Compound & Case & Theory & Spin population summed over all C atoms [electrons] & Spin population summed over all Hg atoms [electrons] & Spin population summed over all Si atoms [electrons] \\
\hline
4H-SiC & Hg_Si, 4H polytype, charge 0, spin 1, on the hexagonal site of Si, about Cs symmetry & DD-PBE0 on HSE06 geometries & 1.67 & 0.21 & 0.13 \\